DFT results

- the gas-phase reaction CrO2(NEt2)2 → CrO2(NEt2) + NEt2: a collision-limit estimate on r2SCAN-D4//PBE0-D3(BJ) (remark: not checked against measurements) log10(k∞,max/s⁻¹) at 200 °C -6.3, log10(k∞,max/s⁻¹) at 300 °C -1.5, log10(k∞,max/s⁻¹) at 400 °C 1.8
- atomic Br (one atom) on free-standing graphene with a single-ring hexavacancy lined by 6 O atoms in place of its rim carbons, TS geometry for crossing the membrane: RPBE-D3(0) on r2SCAN+rVV10 geometries magnetic moment from the integrated net spin density 0.83 Bohr magnetons